β-Si3N4(0001) with 6.0 F and 6.0 NH per nm², ligand transfer F* + SiCl2(CH3)2 → Cl* + SiFCl(CH3)2, which hands Cl to a top Si atom (originally bonded to 3 N and 1 F), 1.50 nm² cell; transition-state theory on r2SCAN+rVV10 (remark: this method missed its lab check on barriers); log10(rate/s⁻¹) per free site, from the gas at 1 Torr and 150 °C -22.2; log10(rate/s⁻¹) per free site, from the gas at 1 Torr and 250 °C -18.0; log10(rate/s⁻¹) per free site, from the gas at 1 Torr and 350 °C -15.1; base-10 logarithm of the forward rate constant in s⁻¹ at 150 °C, with the adsorbed state as the initial state -14.9; base-10 logarithm of the forward rate constant in s⁻¹ at 250 °C, with the adsorbed state as the initial state -9.9; base-10 logarithm of the forward rate constant in s⁻¹ at 350 °C, with the adsorbed state as the initial state -6.5
(0001)-oriented 4H-SiC with a single OH attached to every outermost silicon atom, Al atom (bonded to 3 C, and to O of the surface) of intact adsorbed AlMe3, coverage 1.02 × 10¹⁴ cm⁻²; HSE06 ΔSCF on r2SCAN+rVV10 geometries (remark: its lab check passed, but had no case like this; an idealized termination; its calibration, in a metal, may not carry over); Al 2p3/2 binding energy (referenced to the vacuum level of the adsorbate-free surface, calibrated to one measured line) 77.14 eV
Si–H bond of the SiGe model cluster SiH(GeH3)2–H oxidized by aqueous H2O2 in the presence of F⁻, +3 explicit H2O, [preassociated etchant] = 1 M, stepwise oxidation; PBE0-D3(BJ)/SMD//B3LYP-D4 (remark: this method missed its lab check); Δ‡G at 25 °C (greatest increase from the reactants or any preceding local minimum) 113.2 kJ/mol; log10 k (Eyring, per bond, k in s⁻¹, 25 °C, 1 M preassociated etchant) -7.0
V_O+2H complex in a-InZnO (In:Zn = 1:1); HSE06 hybrid DFT (remark: a learned potential made the glass; not checked against measurements); spread (1σ) over sites in the reaction energy per H of H2 gas filling the vacancy, with charge 0 empty and 0 filled and the Fermi energy at the CBM 0.17 eV